DFT results

As measured, PbTiO3 (tetragonal, P4mm) has a highest zone-centre phonon of 794 cm⁻¹ (single crystal, A1(LO3) mode, Raman). orthorhombic lead titanium oxide (PbTiO3) (space group Pbam) was studied in DFT-HSE06 (remark: without LO-TO splitting), where its ω_max(Γ) equals 782 cm-1.

Within DFT-HSE06, calcite-type GaBO3 (space group R-3c) (remark: without LO-TO splitting) is found to have an ω_max(Γ) of 1271 cm-1.

Within DFT-r2SCAN, tetragonal cesium strontium hydride (Cs3Sr2H7) (space group I4/mmm) (remark: without LO-TO splitting) is found to have an ω_max(Γ) of 1115 cm-1.

La2Mo2O9 (space group P1) was studied in DFT-r2SCAN (remark: without LO-TO splitting), where its ω_max(Γ) equals 953 cm-1.

trirutile ZnTa2O6 was studied in DFT-r2SCAN (remark: without LO-TO splitting), where its ω_max(Γ) equals 889 cm-1.

Within r²SCAN+rVV10, orthorhombic AsO2 (space group Pnma) (remark: without LO-TO splitting) is found to have an ω_max(Γ) of 934 cm-1.

CaFe2O4-type BaHo2O4 was studied in DFT-r2SCAN (remark: without LO-TO splitting), where its ω_max(Γ) equals 579 cm-1.

rhombohedral barium molybdenum oxide (Ba3Mo2O9) (space group R-3c) was studied in DFT-HSE06 (remark: without LO-TO splitting), where its ω_max(Γ) equals 877 cm-1.